DFT results

CHC adlayer/Al-terminated D0₂₃-ZrAl₃(110), surface cell area 1.47 nm²; rev-vdW-DF2; work function at a coverage of 0.7 per nm²: 4.10 eV; mean net charge per adsorbate from Bader analysis, coverage 0.7 per nm²: -2.71 e; work function at a coverage of 2.7 per nm²: 4.22 eV; mean net charge per adsorbate from Bader analysis, coverage 2.7 per nm²: -2.59 e; work function at a coverage of 4.1 per nm²: 4.34 eV; mean net charge per adsorbate from Bader analysis, coverage 4.1 per nm²: -2.52 e
clean ZrN(100) surface after uptake of 4.8 Cl atoms/nm², 0.84 nm² surface cell; RPBE//r2SCAN+rVV10; WF: 5.45 eV; ΔWF vs. unmodified surface: 3.32 eV
OsSi (osmium monosilicide) (space group Pm3̄m), unsupported 2.29-nm-thick nanosheet with (110) faces, made, number of atomic layers N = 11; PBEsol on rescaled r2SCAN geometries (remark: this method missed its lab check on elements' work functions); work function Φ: 5.14 eV
TaSi2 (space group P6222), free-standing 0.78 nm thick (10-11) film, 20 atomic layers, both faces Si-terminated and cut 0.67 Å above the next Si layer; r2SCAN (remark: this method missed its lab check on elements' work functions); work function Φ: 5.08 eV
Pd₂Si (dipalladium silicide) (space group P6̄2m), freestanding nanowire (growth direction [21̄1̄0], diameter 0.96 nm), 33 atoms/cell, cell formula Pd₂₂Si₁₁; RPBE on rescaled r2SCAN geometries (remark: this method missed its lab check on elements' work functions; partly reconstructed from the ideal cut); work function Φ: 4.46 eV
Cu2Al3 (space group P-3m1), free-standing 2.91 nm thick (10-10) film, 25 atomic layers, both faces Al-terminated; PBEsol on rescaled r2SCAN geometries (remark: this method missed its lab check on elements' work functions); work function Φ: 4.37 eV
clean TiN(100) surface after uptake of 8.4 I atoms/nm², 0.71 nm² surface cell; RPBE//r2SCAN+rVV10; WF: 4.79 eV; ΔWF vs. unmodified surface: 2.15 eV
Ta₂N (tantalum heminitride) (space group P3̄m1), freestanding nanowire (growth direction [0001], diameter 0.46 nm), 6 atoms/cell, cell formula Ta₄N₂; RPBE on rescaled r2SCAN geometries (remark: this method missed its lab check on elements' work functions); work function Φ: 3.14 eV
W (space group Im-3m), free-standing 4.94 nm thick (110) film, 22 atomic layers; PBEsol on rescaled r2SCAN geometries (remark: this method missed its lab check on elements' work functions); work function Φ: 4.89 eV
Al3Ir (space group P63/mmc), free-standing 1.49 nm thick (11-20) film, 7 atomic layers; PBEsol on rescaled r2SCAN geometries (remark: this method missed its lab check on elements' work functions); work function Φ: 4.57 eV
Co (cobalt metal) (space group Fm3̄m), unsupported 3-nm-thick nanosheet with (111) faces, made, number of atomic layers N = 15; PBEsol (remark: this method missed its lab check on elements' work functions); work function Φ: 5.18 eV
Rh(111) surface carrying 16.1 adsorbed chlorine atoms per nm², with no termination before adsorption, 0.75 nm² surface cell; r2SCAN+rVV10 (remark: a rebuilt layer, which a real surface needn't reach; r2SCAN+rVV10's magnetism here may be an artefact; this method missed its lab check on level shifts); WF: 7.22 eV; ΔWF vs. unmodified surface: 1.98 eV